First-principles data

Formula & Space group & System & Theory & Remark & Result \\
\hline
hexagonal La2O2S & P-3m1 & -2.4% uniaxial strain along [0001] & DFT (PBEsol) & - & m_h* (harmonic average over directions) 1.777 m₀; strain energy per atom 4.428 meV/atom; uniaxial stress (+ tensile, − compressive) -2.937 GPa \\
hexagonal AlGaIn2O6 & P-6m2 & +3% biaxial (11-20) strain at constant perpendicular cell length & DFT (PBE) & doubtful & m_h* (harmonic average over directions) 2.034 m₀; strain energy per atom 23.00 meV/atom \\